Calculated properties

When Mo7Rh (Amm2) is calculated with MACE-MPA-0 (machine-learned potential), the frequency of the lowest Γ-point optical mode (negative values denote imaginary frequencies) is -95.79 cm⁻¹.

We ran GGA-PBE on Pb2SnTiO6 (P4mm) and found that its frequency of the lowest Γ-point optical mode (negative values denote imaginary frequencies) is 30.36 cm⁻¹, its average electronic part of the relative permittivity is 5.923, its long-wavelength refractive index n_∞ averaged over polarisation directions is 2.434 and its birefringence Δn (n_e − n_o) is -0.103.

When Ru2CoNiSi8 (P4mm) is calculated with PET-OMat-S (machine-learned potential), the frequency of the lowest Γ-point optical mode (negative values denote imaginary frequencies) is 93.82 cm⁻¹.

We ran PBEsol+D3 on ordered In0.5Al0.5Sb (R3m) (+4.5% shear strain between [1-100] and [0001]) and found that its frequency of the lowest Γ-point optical mode (negative values denote imaginary frequencies) is 36.23 cm⁻¹.

We ran GFN1-xTB (tight binding) on B3N2P (Imm2) (+4.5% shear strain between [001] and [100]) and found that its frequency of the lowest Γ-point optical mode (negative values denote imaginary frequencies) is 351.6 cm⁻¹.

When NaVO2 (R-3m) (+3% biaxial strain in the (001) plane) is calculated with SevenNet-l3i5+D3(BJ) (machine-learned potential) (remark: not the ground state), the frequency of the lowest Γ-point optical mode (negative values denote imaginary frequencies) is 146.0 cm⁻¹.

When nickel diarsenide (Fm-3m) (+1.5% uniaxial strain along [110], other dimensions held) is calculated with GGA-PBE, the frequency of the lowest Γ-point optical mode (negative values denote imaginary frequencies) is 147.4 cm⁻¹.

We ran PET-OMat-S (machine-learned potential) on ordered Ge0.8Sn0.2Se (I4/mmm) and found that its frequency of the lowest Γ-point optical mode (negative values denote imaginary frequencies) is -105.3 cm⁻¹.

When C15 CaPd2 (Fd-3m) (at 4.5 GPa) is calculated with r²SCAN, the frequency of the lowest Γ-point optical mode (negative values denote imaginary frequencies) is 66.01 cm⁻¹.

When Cd3PBi (Cmme) is calculated with PET-OMAD-S (machine-learned potential), the frequency of the lowest Γ-point optical mode (negative values denote imaginary frequencies) is -55.18 cm⁻¹.

When ordered Si0.5Ge0.5 (P6_3/mmc) (+2.4% uniaxial strain along [11-20], other dimensions held) is calculated with Tersoff (force field), the frequency of the lowest Γ-point optical mode (negative values denote imaginary frequencies) is 75.55 cm⁻¹.

When Ga4As3P (Pmm2) is calculated with CHGNet 0.3.0 (machine-learned potential), the frequency of the lowest Γ-point optical mode (negative values denote imaginary frequencies) is 38.60 cm⁻¹.

We ran PW91 on CdZnO2 (P-4m2) and found that its frequency of the lowest Γ-point optical mode (negative values denote imaginary frequencies) is 97.10 cm⁻¹.

When InGa5As2N8 (P-42m) is calculated with GGA-PBEsol, the frequency of the lowest Γ-point optical mode (negative values denote imaginary frequencies) is -253.8 cm⁻¹.

We ran GGA-PBE on CaMgAsCl (Pmm2) and found that its frequency of the lowest Γ-point optical mode (negative values denote imaginary frequencies) is 64.81 cm⁻¹.

We ran r²SCAN on Th2BiN2 (I4/mmm) (at 4 GPa) and found that its frequency of the lowest Γ-point optical mode (negative values denote imaginary frequencies) is 62.96 cm⁻¹.

When Zr2AgCu3 (P3m1) is calculated with SevenNet-0 (machine-learned potential), the frequency of the lowest Γ-point optical mode (negative values denote imaginary frequencies) is 45.07 cm⁻¹.

When gallium selenide (C2/m) is calculated with r2SCAN+D3(BJ), the frequency of the lowest Γ-point optical mode (negative values denote imaginary frequencies) is 97.53 cm⁻¹.

We ran MACE-MPA-0 (machine-learned potential) on IrCu2Ni (P3m1) and found that its frequency of the lowest Γ-point optical mode (negative values denote imaginary frequencies) is 34.74 cm⁻¹.

When a 2D form of WSSe (+1.2% biaxial strain in its plane) is calculated with PET-OMAD-S (machine-learned potential), the frequency of the lowest Γ-point optical mode (negative values denote imaginary frequencies) is 195.4 cm⁻¹.

When Si3GeSn2 (I-4m2) (at 3 GPa) is calculated with SevenNet-l3i5 (machine-learned potential), the frequency of the lowest Γ-point optical mode (negative values denote imaginary frequencies) is 72.80 cm⁻¹.

We ran MACE-MPA-0 (machine-learned potential) on LiTi2Te4 (Fd-3m) and found that its frequency of the lowest Γ-point optical mode (negative values denote imaginary frequencies) is 25.97 cm⁻¹.

When SnZnTe2 (R-3m) is calculated with PET-OMAD-S (machine-learned potential), the frequency of the lowest Γ-point optical mode (negative values denote imaginary frequencies) is 46.37 cm⁻¹.

When ZnGePSb (I2_12_12_1) is calculated with SevenNet-l3i5 (machine-learned potential), the frequency of the lowest Γ-point optical mode (negative values denote imaginary frequencies) is 62.35 cm⁻¹.